r2SCAN run on Ca2ZnP2 (calcium zinc phosphide) (space group #194) finished: in-plane electron effective mass m*ab = 0.69 m_e, me* along c = 0.25 m_e
r2SCAN+U run on RbCo(SO4)2 (space group #12) finished: conduction-band effective mass along a = 3.1 m_e, effective electron mass in the b direction = 6.1 m_e
r2SCAN+rVV10 run on Lu2PbAt2 (space group #164) finished: in-plane electron effective mass m*ab = 0.26 m_e, me* along c = 1.2 m_e
r2SCAN run on Rb2Cu3F8 (rubidium copper fluoride) (space group #12) finished: conduction-band effective mass along a = 45 m_e
r2SCAN+U run on V3O5F (space group Pc) finished: me* at 25° from [101] = 3.5 m_e, me* at 20° from [10−1] = 4.3 m_e, effective electron mass in the b direction = 4.3 m_e
r2SCAN run on CsLa(CO3)2 (space group C2/c) finished: electron effective mass perpendicular to the bc plane = 1.6 m_e, effective electron mass in the b direction = 3.6 m_e, me* along c = 5.2 m_e
r2SCAN+rVV10 run on C15H16N4O2 (space group #9) finished: electron effective mass in a direction tilted 3 degrees from the c axis = 3.6 m_e
r2SCAN+rVV10 run on Sr3ScSb3 (strontium scandium antimonide) (space group #14) finished: me* at 7° from [101] = 3.6 m_e, electron effective mass at 23° from the a axis = 4.6 m_e, effective electron mass in the b direction = 7.6 m_e